Computed values

According to DFT (PBEsol), cubic Cu2As (copper arsenide) (No. 225) has a formation energy of 0.05 eV/atom. According to HSE06 hybrid DFT, tetragonal La2Sc2Ge2N (No. 139) has a formation energy of -1.31 eV/atom. According to TM, tetragonal intermetallic TiMoCu (No. 129) has a formation energy of -0.15 eV/atom. At the SOGGA11 level, tetragonal ZrVSb (zirconium vanadium antimonide) (No. 139) shows a formation energy of -0.60 eV/atom. According to DFT (PBEsol), K4Na2Li2TeSe3 (Fmm2) has a formation energy of -1.09 eV/atom. According to DFT-LDA, CaNiGe (P4/nmm) (remark: doubtful: it includes the strain energy of another functional's geometry) has a formation energy of -0.62 eV/atom. According to PET-OMat-S (machine-learned potential), Nb2WZn (P4/mmm) has a formation energy of 0.00 eV/atom. At the LAK level, tetragonal intermetallic AgCo2Al3 (No. 123) shows a formation energy of -0.23 eV/atom.